Sn_{Hf} in monoclinic HfO2 (global-minimum configuration found for each charge state) was studied in HSEsol (remark: not checked against measurements), where its lowest principal value of the elastic dipole (positive if it expands the crystal) (charge 0) equals -2.4 eV, its middle principal value of the elastic dipole (positive if it expands the crystal) (charge 0) equals -0.3 eV and its highest principal value of the elastic dipole (positive if it expands the crystal) (charge 0) equals 1.9 eV.
Within DFT-HSE06, Co_{i} diffusion in zinc blende Si0.5Ge0.5 (F-43m) (an ordered alloy, path: the lowest for long-range travel, charge +1) (remark: a rival form or path lies close; not checked against measurements) is found to have a migration volume (positive if pressure raises the barrier) of 4.3 Å³, a slope of the migration barrier with tensile biaxial strain in the (001) plane (minimum over orientations) of -33 meV/%, a slope of the migration barrier with tensile biaxial strain in the (001) plane (maximum over orientations) of -28 meV/%, a slope of the migration barrier with tensile strain under uniaxial stress along [110] (minimum over orientations) of -23 meV/% and a slope of the migration barrier with tensile strain under uniaxial stress along [110] (maximum over orientations) of -3 meV/%.
Within transition-state theory on optB88-vdW//r2SCAN+rVV10, (cyclopentadienyl)trimethoxohafnium adsorbed on pristine Mo(110) (cell footprint 1.12 nm², gas pressure set to 10 Pa) (remark: not checked against measurements) is found to have a log10 of the equilibrium fractional coverage by the intact molecule, ignoring reactions (250 °C) of 0.0.
A Si atom (in ClHSi; bonded to H and Cl, and to 2 O of the surface) of the adsorbed product of the step O-H* + O-SiHCl2* → (O)2SiHCl* + HCl (earlier: SiHCl3 binds at O-H and loses Cl as HCl) on amorphous SiO2 bearing 4.1 OH groups per square nanometer (adsorbed at a surface density of 0.69 × 10¹⁴ per cm²) was studied in r2SCAN ΔSCF on r2SCAN+rVV10 geometries (remark: not checked against measurements; one small patch, and a learned potential made the glass; the surface is metastable, as it has a lower form; the product may have lower forms), where its core-level Si 2p3/2 binding-energy shift (relative to Si bonded to H and 3 Cl in gaseous SiHCl3) equals -0.81 eV, its initial-state part of the Si 2p3/2 shift (relative to Si bonded to H and 3 Cl in gaseous SiHCl3) equals -0.40 eV and its final-state (screening) part of the Si 2p3/2 shift (relative to Si bonded to H and 3 Cl in gaseous SiHCl3) equals -0.41 eV.
Within rev-vdW-DF2, a single W adatom on β-Si3N4(0001) with 6.0 Si-H and 6.0 NH per nm² (adsorbate–surface reactions permitted) (remark: the same calculation in r2SCAN+rVV10 missed its lab check; it reacts with the surface, and a lower structure may well be missing) is found to have a binding energy against the free atom (positive if bound) of 3.27 eV.
An In atom (neighbours O at 2.05, 2.09, 2.11, 2.15 and 2.49 Å; nearest metal Ga at 3.04 Å; 3.69 Å from the defect) at an O vacancy holding one H (charge 0; as H on metal; the missing O was bonded to 2 In and 1 Zn; nearest metals Zn at 1.9 Å, In at 2.2 Å, In at 2.2 Å, In at 3.2 Å and Zn at 3.2 Å) in InGaZnO4 in a low-density amorphous state at 5.53 g/cm³ was studied in LAK on r2SCAN geometries (remark: a learned potential made the glass; it may ionize in a larger cell; this form is never the stable one in HSE06), where its net s spin on the atom (in its PAW sphere) equals 0.002 electrons, its net p spin on the atom (in its PAW sphere) equals 0.001 electrons and its net d spin on the atom (in its PAW sphere) equals 0.000 electrons.
gaseous Zr(vinyl)Cl3 (name: trichloro(vinyl)zirconium) was studied in CCSD(T)//ωB97X-D3(BJ) (remark: not checked against measurements), where its vertical ionization energy equals 10.53 eV, its adiabatic ionization energy equals 9.48 eV, its vertical electron affinity equals 0.65 eV, its adiabatic electron affinity equals 1.31 eV and its anion vertical detachment energy equals 1.69 eV.
SiH2I2 on clean TiN(100) (intact molecule, surface coverage 0.86 nm^-2) was studied in r2SCAN+rVV10 (remark: this method missed its lab check; partly dissociated, with a bond stretched by over 18%), where its adsorption energy (negative if bound) equals -2.58 eV.
A Ga atom (bonded to 4 O; 3.57 Å from the defect) at an O vacancy (charge +2; the missing O was bonded to 3 Ga; nearest metals Ga at 2.0 Å, Ga at 2.2 Å, Ga at 2.4 Å, Zn at 3.1 Å and Ga at 3.1 Å) in amorphous Ga-Zn-O with Ga:Zn = 2:1 was studied in HSE06 on r2SCAN geometries (remark: such values missed their lab check; a learned potential made the glass), where its quadrupole coupling C_Q of ⁷¹Ga equals 23.7 MHz.
the gas-phase dissociation AlHMeCl → AlHMe + Cl was studied in r2SCAN-D4//ωB97X-D3(BJ) (remark: not checked against measurements), where its bond dissociation energy at 0 K equals 5.13 eV.
the breaking of the silicon–silicon bond in Si(SiH3)F2-SiH3 (a molecular model of silicon) by the F⁻ anion with the NH4⁺ cation in water (1 M pre-complexed etchant, +3 explicit H2O, associative route) was studied in ωB97M-V/SMD//B3LYP-D4 (remark: this method missed its lab check; no saddle was found, so a constrained structure stands in for it), where its electronic energy of the first transition state relative to the separated reactants (Si-F forms) equals -33.3 kJ/mol.
the GaCl + O⁺ + 2e⁻ channel in the electron ionization of gas-phase GaOCl was studied in PBE0-D3(BJ)//ωB97X-D3(BJ) (remark: not checked against measurements), where its thermochemical threshold energy at 0 K equals 16.76 eV.
Within transition-state theory on rev-vdW-DF2//r2SCAN+rVV10, the reaction Hf(OtBu)4 → C16H35HfO4* + H* (by C-H scission; Hf(OtBu)4 = tetrakis(tert-butoxo)hafnium) at a full inhibitor layer of 3-hexyne (bound by hexyne → C6H9* + ½ H2; 3.2 per nm²) on pristine Ru(0001) (cell footprint 1.57 nm², gas pressure set to 10 Pa) (remark: not checked against measurements; an unconfirmed saddle; assumes that the H is carried off; the inhibitors move aside, over an unknown barrier; with estimated vibrations) is found to have a log10 of the net rate per site in s⁻¹, ignoring competing reactions (150 °C) of -23.8, a log10 of the net rate per site in s⁻¹, ignoring competing reactions (250 °C) of -20.4 and a log10 of the net rate per site in s⁻¹, ignoring competing reactions (350 °C) of -18.0.
Within harmonic transition-state theory on optB88-vdW//rev-vdW-DF2, CCHCHCCHC(ads) → CCHCHC(ads) + CHC(ads) on I-covered Rh(111), initial I coverage 3.0 atoms nm⁻² (lateral cell area: 1.01 nm²) (remark: the same calculation in rev-vdW-DF2 missed its lab check on clean surfaces' barriers) is found to have a log10 of the forward rate constant in s⁻¹ (200 °C) of -3.8, a log10 of the forward rate constant in s⁻¹ (300 °C) of -0.8, a log10 of the forward rate constant in s⁻¹ (400 °C) of 1.3 and a log10 of the backward rate constant in s⁻¹ (300 °C, per site at unit coverages) of 0.8.
the reaction CuCl* + Al* → AlCl* + Cu* on Al-terminated θ-CuAl2(001) precovered with 15.7 Al per nm² (lateral cell area: 1.46 nm²) was studied in harmonic transition-state theory on r2SCAN+rVV10//rev-vdW-DF2 (remark: the same calculation in rev-vdW-DF2 missed its lab check on clean surfaces' barriers; the surface itself rearranges; an adsorbed state may be short-lived; the barrier may be too low, as DFT didn't follow the whole path; only an estimate, as no saddle converged), where its log10 of the backward rate constant in s⁻¹ (300 °C, per site at unit coverages) equals 5.1.
Br loss from HOBr⁺ to give OH⁺ in the gas phase was studied in ωB97M-V//ωB97X-D3(BJ) (remark: not checked against measurements), where its dissociation energy at 0 K equals 4.53 eV.